Computed values

## ScAl3Se4Te2 (space group C2, no. 5)
HSE06 hybrid DFT results
remark: doubtful: the cell and its end members may not have kept one structure
energy of mixing from Sc2Se2Te and Al2Se2Te in the Immm structure: 18.84 meV/atom